DFT results

When the AgGa2Sc2(100) surface (P4/mbm) (t_film = 6.7 Å) is calculated with vdW-DF3-opt2, the density of states within about 0.2 eV of the Fermi level is 1.165 states/eV per atom.
We ran M05-2X on GaAl4As2Sb3 (Cm) and found that its median energy of the optical transitions is 6.525 eV.
When the (100) surface of Ta2VRu5 (Pbam) (13.3 Å film) is calculated with r²SCAN, the mean distance to the nearest neighbour is 2.504 Å, the distance between the film's outermost nuclei is 12.18 Å and the shortest distance between two atoms is 2.271 Å.
We ran GGA-PBEsol on the ordered In0.25Al0.75Sb(11-20) surface (R3m) (t_film = 4.4 Å) and found that its calculated band gap is 1.3 eV.
We ran PET-OMat-S (machine-learned potential) on In3NiPd (P-3m1) (remark: without LO-TO splitting) and found that its highest zone-center phonon is 206 cm-1.
When Mn on the W site (Mn_{W}) in tungsten trioxide (Pm-3m) (site fraction 1/8) is calculated with DFT-LDA (remark: doubtful: the moment doesn't fit the electron count, so bands are partly filled on this k-mesh), the net spin moment of the cell is 0.827 μB and the largest spin moment on one atom is 0.456 μB.
When the GeTi5(100) surface (Cmmm) (t_film = 3.9 Å) is calculated with DFT-LDA (remark: doubtful: it includes the strain energy of another functional's geometry), the surface energy is 2.0 J/m2.
We ran HSE on the (110) surface of Ba2SeTe (P4/mmm) (16.9 Å film) and found that its mean distance to the nearest neighbour is 3.349 Å, its distance between the film's outermost nuclei is 14.03 Å and its shortest distance between two atoms is 3.228 Å.
When Pd5Zn (C2/m) is calculated with r2SCAN+SOC, the density of states within about 0.4 eV of the Fermi level is 1.091 states/eV per atom.
We ran HSE on the C4Mo2SiZr(11-20) surface (P3m1) (t_film = 3.4 Å) and found that its work function is 3.6 eV.
We ran r²SCAN on CGaZr4 (P4/mcc) and found that its reflectance at 589 nm is 54.88 %, its refractive index at 589 nm is 2.616, its extinction coefficient at 589 nm is 3.180, its refractive index at 193 nm is 2.066 and its extinction coefficient at 193 nm is 2.327.
We ran PET-OMat-S (machine-learned potential) on Ge2Mn2Pr (I4/mmm) and found that its formation energy is -0.5 eV/atom.
When the (010) surface of BeZnTe2 (Pna21) (4.1 Å film) is calculated with r²SCAN, the surface energy is 0.3 J/m2.
We ran rev-vdW-DF2 on a neutral O vacancy (5-fold site) in C2BiO3 (C2/m) (36-atom cell, from the pure elements) and found that its formation energy is 3.7 eV.
When a sheet of ClCuSe2 (P21/c) (5-layer slab) is calculated with HISS+SOC, the ionization potential is 6.8 eV.
We ran HSE on the Ac2CsF7(100) surface (Cmmm) (t_film = 11.6 Å) and found that its electron affinity is 1.3 eV.